{"formula": "V₃MnRu₄", "sg": "R3̄m", "xc": "r²SCAN", "formation energy per atom [eV atom⁻¹]": -0.34}